## sodium lithium strontium phosphide Na$_{2}$Li$_{2}$SrP$_{2}$ in R$\bar{3}$m, (11$\bar{2}$0) slab, film thickness 4.4 Å
r2SCAN results
surface energy σ: 0.60 J/m2

## SrAuIn in Pnma, (100) surface, 3.8 Å film
r2SCAN results
surface energy σ: 0.81 J/m2

## Pt-Cu compound Pt$_{3}$Cu$_{2}$ in P$\bar{3}$m1, (10$\bar{1}$0) slab, film thickness 4.7 Å
MEAM (force field) results
surface energy σ: 1.90 J/m2

## In1 S2 Te1(10$\bar{1}$0) in R$\bar{3}$m, film thickness 4.4 Å
PET-OMAD-S (machine-learned potential) results
surface energy σ: 0.45 J/m2

## lanthanum bismuth selenide La$_{3}$Bi$_{2}$Se in P$\bar{3}$m1, (10$\bar{1}$0) slab, film thickness 3.9 Å
HSE03 results
remark: doubtful: it includes the strain energy of another functional's geometry
surface energy σ: 1.14 J/m2

## Sr2SbBr in R-3m, (11-20) surface, 9.5 Å film
PET-MAD-S 1.6 (machine-learned potential) results
surface energy σ: 0.60 J/m2

## Y-Pt-Ga compound Y$_{3}$Pt$_{2}$Ga$_{4}$ in C2/m, (110) slab, film thickness 7.9 Å
PBEsol results
surface energy σ: 1.35 J/m2

## Nb-Mn compound Nb$_{7}$Mn$_{6}$ in R$\bar{3}$m, (10$\bar{1}$1) slab, film thickness 12.6 Å
PET-OMat-S (machine-learned potential) results
surface energy σ: 2.55 J/m2

## Ta-Rh compound TaRh$_{2}$ in Cmcm, (001) slab, film thickness 5.8 Å
LDA results
remark: doubtful: it includes the strain energy of another functional's geometry
surface energy σ: 3.15 J/m2

## Co-Al compound CoAl$_{3}$ in P6$_{3}$/mmc, (0001) slab, film thickness 11.2 Å
LDA results
remark: doubtful: it includes the strain energy of another functional's geometry
surface energy σ: 1.78 J/m2

## Sr-Ca-Mg-Ga compound SrCa$_{2}$Mg$_{2}$Ga$_{2}$ in R$\bar{3}$m, (11$\bar{2}$0) slab, film thickness 12.1 Å
r2SCAN+SOC results
remark: doubtful: it includes the strain energy of another functional's geometry
surface energy σ: 0.82 J/m2

## Nb-W-Mo compound NbW$_{2}$Mo in F$\bar{4}$3m, (110) slab, film thickness 6.7 Å
HSE12 results
remark: doubtful: it includes the strain energy of another functional's geometry
surface energy σ: 3.63 J/m2

## Al1 Cd1 Sb1 Se1(11$\bar{2}$0) in R3m, film thickness 6.5 Å
HSE06 results
surface energy σ: 0.47 J/m2

## Br6 Cs2 Ge1(110) in Fm$\bar{3}$m, film thickness 11.3 Å
r2SCAN results
surface energy σ: 0.12 J/m2

## magnesium carbide Mg$_{2}$C$_{3}$ in Pnnm, (100) slab, film thickness 15.8 Å
PBEsol+D3(BJ) results
remark: doubtful: it includes the strain energy of another functional's geometry
surface energy σ: 1.73 J/m2

## Al3 As2 P1(010) in Cmc2$_{1}$, film thickness 10.3 Å
TPSS results
remark: doubtful: it includes the strain energy of another functional's geometry
surface energy σ: 0.70 J/m2